Crystal & Symmetry & Functional & Calculated band gap E$_{g}$ [eV] \\
\hline
Ag$_{2}$AlGaCl$_{2}$Br$_{6}$ & P1 & HSEsol & 4.33 \\